Formula  System  Method  Remark  Result
4-layer stack of MoSi2N4 in AbBcBbA BcCaCcB CaAbAaC BcCaCcB stacking  stacking listed bottom to top, anions in uppercase  rev-vdW-DF2  not checked against measurements  lattice constant (fixed at the monolayer value) 2.903 Å; electrostatic potential step Δφ across the slab (vacuum above minus below) 137.2 mV; out-of-plane dipole moment per unit area P_2D (positive upward) 1.215 pC/m
one-layer CuGaP2Se6 sheet adopting the CuInP2S6 structure  polarization up, relaxed from polar initial positions  DFT (PBEsol)  not checked against measurements; another form is lower than the polar one  cell parameter a 6.276 Å; thickness between the outermost atomic planes 3.39 Å; out-of-plane dipole moment per unit area P_2D (positive upward) 2.94 pC/m; out-of-plane electrostatic potential difference Δφ, vacuum above minus below 0.332 V
a parallel bilayer of MgCl2 on GaS sliding from AbbA BcA to AbbA CaB stacking  sites lettered from the bottom, anions in capitals, strained to a common lattice  rev-vdW-DF2  not checked against measurements  cell parameter a 3.611 Å; change in the electrostatic potential jump, upper minus lower vacuum -4.1 mV; switchable 2D polarization (half the absolute change in out-of-plane dipole moment per unit area) 0.018 pC/m; peak interlayer shear stress (out of AbbA CaB stacking) 229 MPa
a bilayer of HfSSe (Se-Hf-S from the bottom) on SnS2 sliding from AbC AcB to AbC BaC stacking  sites lettered from the bottom, anions in capitals, strained to a common lattice  r2SCAN+rVV10  not checked against measurements  cell parameter a 3.671 Å; isotropic in-plane strain imposed on the SnS2 layer 0.43 %; equibiaxial strain of the HfSSe layer, stacked Se-Hf-S from the bottom -0.43 %; unsigned potential step across a free-standing HfSSe layer on this lattice 0.047 V; change in the electrostatic potential jump, upper minus lower vacuum -96.6 mV; switchable 2D polarization (half the absolute change in out-of-plane dipole moment per unit area) 0.427 pC/m
bilayer of H-MoSTe (S-Mo-Te from the bottom) on H-MoSTe (Te-Mo-S from the bottom) sliding from AbA BaB to AbA CbC stacking  stacking listed bottom to top, anions in uppercase  optB86b-vdW  not checked against measurements  lattice constant (fixed at the monolayer value) 3.339 Å
6-layer stack of BN in Ab Ca Bc Ca Ab Bc stacking  stacking listed bottom to top, anions in uppercase  optB86b-vdW  not checked against measurements  lattice constant (fixed at the monolayer value) 2.510 Å; electrostatic potential step Δφ across the slab (vacuum above minus below) 146.4 mV; out-of-plane dipole moment per unit area P_2D (positive upward) 1.296 pC/m
a bilayer of GaSe-type GaInS2 (S-Ga-In-S from the bottom) on GaSe sliding from AbbA BccB to AbbA CaaC stacking  sites lettered from the bottom, anions in capitals, strained to a common lattice  optB86b-vdW  not checked against measurements  cell parameter a 3.749 Å; change in the electrostatic potential jump, upper minus lower vacuum 28.8 mV; switchable 2D polarization (half the absolute change in out-of-plane dipole moment per unit area) 0.127 pC/m
bilayer of GaSe-type GaInS2 (S-In-Ga-S from the bottom) on SnS2 sliding from AbC AccA to AbC BaaB stacking  registry given bottom first, anions in caps, strained to a shared lattice constant a  DFT-LDA  not checked against measurements  cell parameter a 3.640 Å; change in the electrostatic potential jump, upper minus lower vacuum -64.6 mV; switchable 2D polarization (half the absolute change in out-of-plane dipole moment per unit area) 0.286 pC/m; E_barrier for interlayer sliding out of AbC AccA stacking 21.85 meV per unit cell; areal sliding barrier from AbC AccA stacking 1.904 meV/Å²; sliding barrier height leaving AbC BaaB stacking 10.57 meV per unit cell
AP-stacked MgBr2-on-GaSe bilayer upon sliding from AbbA BaC to AbbA CbA stacking  registry given bottom first, anions in caps, strained to a shared lattice constant a  optB86b-vdW  not checked against measurements  cell parameter a 3.791 Å; change in the electrostatic potential jump, upper minus lower vacuum 29.2 mV; switchable 2D polarization (half the absolute change in out-of-plane dipole moment per unit area) 0.129 pC/m
parallel bilayer of CdI2-type ZnBr2 on SnSe2 sliding from AbC AbC to AbC BcA stacking  registry given bottom first, anions in caps, strained to a shared lattice constant a  r2SCAN+rVV10  not checked against measurements  cell parameter a 3.778 Å; isotropic in-plane strain imposed on the SnSe2 layer -0.98 %; biaxial strain of the CdI2-type ZnBr2 layer 1.46 %; change in the electrostatic potential jump, upper minus lower vacuum -12.3 mV; switchable 2D polarization (half the absolute change in out-of-plane dipole moment per unit area) 0.054 pC/m; E_bind in the AbC AbC stacking 13.70 meV/Å²
bilayer of boron phosphide on MoSSe (Se-Mo-S from the bottom) sliding from AbA Bc to AbA Ca stacking  registry given bottom first, anions in caps, strained to a shared lattice constant a  r2SCAN+rVV10  not checked against measurements  cell parameter a 3.216 Å; equibiaxial strain of the MoSSe layer, stacked Se-Mo-S from the bottom -0.62 %; unsigned potential step across a free-standing MoSSe layer on this lattice 0.747 V; biaxial strain of the boron phosphide layer 0.53 %; interlayer binding energy (in AbA Bc stacking) 20.14 meV/Å²
a bilayer of H-MoSeTe (Se-Mo-Te from the bottom) sliding from AbA BaB to AbA CbC stacking  sites lettered from the bottom, anions in capitals  r2SCAN+rVV10  -  lattice constant (fixed at the monolayer value) 3.418 Å
bilayer of HfSSe (Se-Hf-S from the bottom) on GaSe sliding from AbbA BaC to AbbA CbA stacking  registry given bottom first, anions in caps, strained to a shared lattice constant a  optB86b-vdW  not checked against measurements  cell parameter a 3.720 Å; change in the electrostatic potential jump, upper minus lower vacuum -48.9 mV; switchable 2D polarization (half the absolute change in out-of-plane dipole moment per unit area) 0.217 pC/m
a bilayer of α-In2Se3-type Ga2Te3 (fourfold side down) on α-In2Se3-type Ga2Te3 (fourfold side up) sliding from AcBbA BaAcB to AcBbA CbBaC stacking  sites lettered from the bottom, anions in capitals  rev-vdW-DF2  not checked against measurements; a layer's own planes slip at some shifts, so it may keep its form only by symmetry  lattice constant (fixed at the monolayer value) 4.119 Å
a bilayer of SnSSe (S-Sn-Se from the bottom) on PtSe2 sliding from AbC AcB to AbC BaC stacking  sites lettered from the bottom, anions in capitals, strained to a common lattice  r2SCAN+rVV10  not checked against measurements  cell parameter a 3.711 Å; isotropic in-plane strain imposed on the PtSe2 layer 0.63 %; equibiaxial strain of the SnSSe layer, stacked S-Sn-Se from the bottom -0.69 %; unsigned potential step across a free-standing SnSSe layer on this lattice 0.303 V; change in the electrostatic potential jump, upper minus lower vacuum -184.1 mV; switchable 2D polarization (half the absolute change in out-of-plane dipole moment per unit area) 0.815 pC/m
180°-twisted (antiparallel) MgI2 bilayer whose stacking slides from AbC AcB to AbC BaC  stacking listed bottom to top, anions in uppercase  rev-vdW-DF2  not checked against measurements  lattice constant (fixed at the monolayer value) 4.154 Å; change in the electrostatic potential jump, upper minus lower vacuum -16.3 mV; switchable 2D polarization (half the absolute change in out-of-plane dipole moment per unit area) 0.072 pC/m; 2D elastic stiffness c11 (single layer) 31.8 N/m; 2D elastic stiffness c12 (single layer) 8.2 N/m
bilayer of MoSiGeN4 (N-Ge-N-Mo-N-Si-N from the bottom) on MoSiGeN4 (N-Si-N-Mo-N-Ge-N from the bottom) sliding from AbBcBbA BcCaCcB to AbBcBbA CaAbAaC stacking  stacking listed bottom to top, anions in uppercase  rev-vdW-DF2  not checked against measurements  lattice constant (fixed at the monolayer value) 2.955 Å; change in the electrostatic potential jump, upper minus lower vacuum -160.7 mV; switchable 2D polarization (half the absolute change in out-of-plane dipole moment per unit area) 0.712 pC/m; interlayer shear strength 468 MPa; 2D elastic stiffness c11 (single layer) 487.8 N/m; 2D elastic stiffness c12 (single layer) 145.2 N/m
6L WSe2 (AbA/BcB/CaC/AbA/CaC/AbA)  stacking listed bottom to top, anions in uppercase  r2SCAN+rVV10  -  lattice constant (fixed at the monolayer value) 3.303 Å; electrostatic potential step Δφ across the slab (vacuum above minus below) -145.3 mV; out-of-plane dipole moment per unit area P_2D (positive upward) -1.287 pC/m
4-layer stack of WSi2N4 in AbBcBbA CaAbAaC AbBcBbA BcCaCcB stacking  stacking listed bottom to top, anions in uppercase  optB86b-vdW  not checked against measurements  lattice constant (fixed at the monolayer value) 2.908 Å; electrostatic potential step Δφ across the slab (vacuum above minus below) 141.1 mV; out-of-plane dipole moment per unit area P_2D (positive upward) 1.249 pC/m
a parallel bilayer of CdI2-type ZnCl2 on GaS sliding from AbbA BcA to AbbA CaB stacking  sites lettered from the bottom, anions in capitals, strained to a common lattice  optB86b-vdW  not checked against measurements  cell parameter a 3.573 Å; change in the electrostatic potential jump, upper minus lower vacuum 15.6 mV; switchable 2D polarization (half the absolute change in out-of-plane dipole moment per unit area) 0.069 pC/m; peak interlayer shear stress (out of AbbA BcA stacking) 246 MPa
bilayer of GaSe-type Ga2SeTe (Se-Ga-Ga-Te from the bottom) on SnSe2 sliding from AbC AccA to AbC BaaB stacking  registry given bottom first, anions in caps, strained to a shared lattice constant a  DFT-LDA  not checked against measurements  cell parameter a 3.819 Å
bilayer of GaSe-type GaInS2 (S-In-Ga-S from the bottom) on HfSe2 sliding from AbC AccA to AbC BaaB stacking  registry given bottom first, anions in caps, strained to a shared lattice constant a  DFT-LDA  not checked against measurements  cell parameter a 3.667 Å; change in the electrostatic potential jump, upper minus lower vacuum -92.3 mV; switchable 2D polarization (half the absolute change in out-of-plane dipole moment per unit area) 0.408 pC/m; E_barrier for interlayer sliding out of AbC AccA stacking 25.29 meV per unit cell; areal sliding barrier from AbC AccA stacking 2.172 meV/Å²; sliding barrier height leaving AbC BaaB stacking 5.21 meV per unit cell
bilayer of GaSe-type GaInS2 (S-In-Ga-S from the bottom) on ZrS2 sliding from AbC AbbA to AbC BccB stacking  registry given bottom first, anions in caps, strained to a shared lattice constant a  rev-vdW-DF2  not checked against measurements  cell parameter a 3.695 Å; change in the electrostatic potential jump, upper minus lower vacuum -12.5 mV; switchable 2D polarization (half the absolute change in out-of-plane dipole moment per unit area) 0.055 pC/m; peak interlayer shear stress (out of AbC AbbA stacking) 378 MPa
bilayer of GaSe-type Ga2SSe (Se-Ga-Ga-S from the bottom) on SnS2 sliding from AbC AccA to AbC BaaB stacking  registry given bottom first, anions in caps, strained to a shared lattice constant a  r2SCAN+rVV10  not checked against measurements  cell parameter a 3.660 Å; isotropic in-plane strain imposed on the SnS2 layer 0.13 %; biaxial strain of the GaSe-type Ga2SSe (Se-Ga-Ga-S from the bottom) layer -0.12 %; magnitude of the electrostatic potential step across a lone GaSe-type Ga2SSe layer on this lattice 0.216 V; change in the electrostatic potential jump, upper minus lower vacuum -54.1 mV; switchable 2D polarization (half the absolute change in out-of-plane dipole moment per unit area) 0.239 pC/m